Simulation summary

With rev-vdW-DF2, we obtain for Al(CH₃)₃ on Al/Ni-terminated NiAl(110) with preadsorbed Cp (1.8 nm⁻²) (A = 1.64 nm²) a shortest bond from adsorbate Al to surface Ni of 2.71 Å, a shortest bond from adsorbate Al to surface Al of 3.17 Å and a longest Al-C bond length within the adsorbate of 2.02 Å.
With rev-vdW-DF2, we obtain for the adsorption system AlH₃(N(CH₃)₃) on nickel (111) a shortest bond from adsorbate Al to surface Ni of 2.27 Å, a shortest bond from adsorbate H to surface Ni of 1.56 Å, a Al-N bond length within the adsorbate of 2.00 Å, a C-N bond length within the adsorbate of 1.49 Å and a Al-H bond length within the adsorbate of 1.84 Å.